Computed values

compound; space group; system; theory; remark; result
Ca2CdTe3 (calcium cadmium telluride); No. 71; on the lattice of Ca2MgTe3; PBEsol; -; "average nearest-neighbor distance 3.045 Å; average Cd-site bond length (6 nearest neighbors) 3.038 Å"
SrAsP2; No. 2; -; PBEsol; -; lowest zone-center optical phonon frequency (negative if imaginary) 61.18 1/cm
intermetallic Sr2Co3Ag4; No. 69; -; PBEsol; not the ground state; volume per atom 18.0 Å³ per atom
intermetallic TiFe3Al2; No. 123; -2.4% biaxial strain in the (001) plane; PET-OMat-S (machine-learned potential); -; volume per atom 12.0 Å³ per atom